Simulation summary

crystal  system  method  remark  C 1s binding energy (referenced to the vacuum level of the adsorbate-free surface, calibrated to one measured line) [eV]
pristine monoclinic ZrO2(-111)  C atom (bonded to 3 H and Si; one of 3 alike) of intact adsorbed SiMe3(OMe), adsorbate coverage of 0.75 per nm²  r²SCAN ΔSCF on r²SCAN+rVV10 geometries  its lab check passed, but had no case like this; at best metastable, as a reacted form is lower  290.07
hydroxylated anatase TiO2(001) at a terminal OH coverage of 4.7 nm⁻²  C atom (in C4H9O; bonded to 3 H and C; one of 3 alike) of the adsorbed product of the step OH* + tBuOH → OtBu* + H2O, adsorbate coverage of 0.78 per nm²  HSE06 ΔSCF on r²SCAN+rVV10 geometries  the real surface's full reconstruction is left out; the product may have lower forms  289.87
hydroxylated monoclinic HfO2(-111), with 2.3 terminal OH and 2.3 bridging OH per nm²  C atom (bonded to 3 H and Si; C-Si 1.85 Å) of intact adsorbed SiMe2Cl2, coverage 0.76 per nm²  r²SCAN ΔSCF on r²SCAN+rVV10 geometries  its lab check passed, but had no case like this; partly dissociated, with a bond stretched by over 18%; at best metastable, as a reacted form is lower  289.29
hydroxylated w-ZnO(0001) with a bridging OH coverage of 5.6 nm⁻²  C atom (bonded to H and 2 C; one of 4 alike) of intact adsorbed HfCp(NMe2)3, adsorbate coverage of 0.92 per nm²  r²SCAN ΔSCF on r²SCAN+rVV10 geometries  its lab check passed, but had no case like this; the slab has an unscreened polarization field; partly dissociated, with a bond stretched by over 18%; the slab's own field lowers the top's lines by roughly 0.2 eV against the substrate's; a bond of the surface opens  286.24